Simulation summary

Calculations on a single oxygen vacancy flanked by 2 N that substitute for 2 O, near the interface of amorphous HfO2 on amorphous In2O3 (at a depth of 0.0 Å in amorphous HfO2 from interface 1) with HSE (remark: one site in one model; one charge is only metastable; the defect moves or rebonds away from this site; includes a wider rearrangement of the stack; this method missed its lab check) yield a defect level (+3/+2) above E_V of a-In2O3 of 2.43 eV, a defect level (+2/+1) above E_V of a-In2O3 of 3.03 eV and a defect level (+2/0) above E_V of a-In2O3 of 2.52 eV.